CsInBr3 in Imm2; PBEsol+D3(BJ) (remark: doubtful: it includes the strain energy of another functional's geometry); E_form: -1.41 eV/atom
Ta2NbIr in P4_2/mmc; SevenNet-l3i5 (machine-learned potential); E_form: -0.38 eV/atom
GaAl3P3Sb in Amm2; DFT-PBEsol; E_form: -0.38 eV/atom
MgHg5S5Se in Cm; PET-OMAD-S (machine-learned potential); E_form: -0.38 eV/atom
Pt2AuCu in P4mm; rev-vdW-DF2; E_form: -0.04 eV/atom
Ti6In2N in Fm-3m; DFT-HSE06; E_form: -0.56 eV/atom
GaB2Sb3 in P3m1; DFT-r2SCAN; E_form: 0.29 eV/atom
NaLi2LaP2 in P-3m1; DFT-r2SCAN; E_form: -1.11 eV/atom
TaTiSn2C4 in P3m1; DFT-HSE06; E_form: 0.38 eV/atom
Cd3Ag in Cmmm; DFT-HSE06; E_form: -0.03 eV/atom; vs lab value: Cd3Ag (P63/mmc): formation enthalpy = -20 kJ/mol (298 K)
α-AlF3 in R-3c; DFT (LDA); E_form: -3.79 eV/atom; vs lab value: formation enthalpy = -1510.4 kJ/mol, or -3.9136 eV/atom (single crystal, 298.15 K, fluorine combustion calorimetry)
InAlS3 in R3m; rev-vdW-DF2; E_form: -0.92 eV/atom
Zr2TaN3 in Immm; DFT-r2SCAN; E_form: -1.62 eV/atom
Sc2AgGa in P4/mmm; DFT-r2SCAN; E_form: -0.50 eV/atom
SrMgCd5 in I-4m2; OFR2 (remark: doubtful: it includes the strain energy of another functional's geometry); E_form: -0.23 eV/atom
KIrS2 in P-3m1; MS1; E_form: -0.67 eV/atom